Computed values

| Formula | Symmetry | Functional | Atomic volume [Å^3/atom] |
|---|---|---|---|
| Sr3Sn4Se7 | Imm2, #44 | r2SCAN+rVV10 | 28.8 |